Calculated properties

monoclinic ZrO2 in P21/c, Ca on Zr's site next to F on O's site
functional: r2SCAN
lowest energy found at a separation of 3.61 Å relative to the nearest-neighbor pair (charge state -1): 0.50 eV
lowest energy found at a separation of 3.75 Å relative to the nearest-neighbor pair (charge state -1): 0.56 eV
lowest energy found at a separation of 3.96 Å relative to the nearest-neighbor pair (charge state -1): 0.52 eV
lowest energy found at a separation of 4.31 Å relative to the nearest-neighbor pair (charge state -1): 0.55 eV
lowest energy found at a separation of 4.57 Å relative to the nearest-neighbor pair (charge state -1): 0.54 eV
lowest energy found at a separation of 4.81 Å relative to the nearest-neighbor pair (charge state -1): 0.51 eV

Ca3Al3NbSi2O14 in P321, Mg(Al) defect
functional: r2SCAN with HSE06 band edges
zero-phonon transition energy for electron capture by the q = 0 defect: 4.17 eV
Franck–Condon relaxation energy on electron trapping by the 0 charge state: 1.76 eV
mean phonon energy Eph for capture of an electron by the 0 charge state: 69 meV
lower bound on the HR factor for electron capture at charge 0: 25.6
classical barrier for nonradiative electron capture in the 0 charge state: 0.82 eV
vertical emission energy for radiative electron capture by the 0 state: 2.40 eV

cubic diamond (C), Gd(C) defect
functional: DD-RSH-CAM
remark: 4f levels left out
(2+/+) CTL above the VBM: 0.19 eV
(2+/+) CTL below the CBM: 5.38 eV
(+/0) CTL above the VBM: 1.43 eV
(+/0) CTL below the CBM: 4.15 eV
(0/-) CTL above the VBM: 2.55 eV
(0/-) CTL below the CBM: 3.02 eV

Ba2AgAuP2 (10-12) surface in P-6m2, outermost layer AuP, subsurface 2 Ba
functional: r2SCAN+rVV10
workfunction: 2.98 eV

X1-Y2SiO5, N(O) defect, site 4e at 0.29 0.07 0.34
functional: HSE06
(3+/2+) CTL above the VBM: 1.47 eV
(3+/2+) CTL below the CBM: 5.05 eV
(0/-) CTL above the VBM: 2.12 eV
(0/-) CTL below the CBM: 4.40 eV

Ca3SiO in Pnma, Cl(O) defect
functional: HSE06
remark: further charges may be stable
(+/0) CTL above the VBM: 0.61 eV
(+/0) CTL below the CBM: 0.00 eV

Pr2Co2I (10-11) surface in P63/mmc, outermost layer Pr, subsurface Co, Co, Pr and I
functional: r2SCAN+rVV10
surface energy σ: 1.21 J/m^2

Ba2AlNbO6 in Fm-3m, hole self-trapping
functional: r2SCAN
energy gain of the trapped state over the delocalized state: 0.30 eV
energy level above the valence band maximum: 1.18 eV
lattice deformation energy: 0.88 eV
activation energy for hopping: 0.11 eV

cubic quadruple perovskite CaMn7O12
functional: r2SCAN+U
Mn–O nearest-neighbor distance: 1.93 Å
Ca–O nearest-neighbor distance: 2.64 Å

BaSr2O3 in Immm, Er(Sr) defect, in the growth that favours it most
functional: r2SCAN with HSE06 band edges
formation energy for EF in the middle of the band gap: -1.03 eV

VO2(A) in P4/ncc, (001) surface, outermost layer VO2, subsurface VO2
functional: r2SCAN+U
surface relaxation Δz of the outer V atoms (relative to the slab center, outward positive): -0.07 Å

KCuS in Pnma, N(S) defect
functional: r2SCAN+rVV10 with HSE06 band edges
(+/0) CTL above the VBM: 0.14 eV
(+/0) CTL below the CBM: 2.80 eV
(0/-) CTL above the VBM: 1.89 eV
(0/-) CTL below the CBM: 1.05 eV